Compound; Symmetry; System; Theory; Strain energy [meV/atom]; Average of the two in-plane principal stresses (tension taken as positive) [GPa]
ordered Cd₀.₂₅Hg₀.₇₅Te; Pmn2₁; under biaxial strain of -0.75% in the (001) plane; PET-OMAD-S (machine-learned potential); 0.828; -0.514